Computed values

rev-vdW-DF2 run on surface reaction SiF₂I_ads → SiFI_ads + F_ads on CoSi₂(110), Co/Si termination finished: F-Si distance in the transition state (breaking bond) = 2.48 Å, magnitude of the transition state's imaginary frequency (rigid slab) = 29 cm-1, net Bader charge on the adsorbate in the transition state = -0.58 e, zero-point correction to the forward barrier = -0.03 eV